{"formula": "SrGeAs2", "sg": "No. 156", "xc": "DFT-PBE", "remark": "doubtful: it includes the strain energy of another functional's geometry", "formation energy [eV per atom]": -0.16}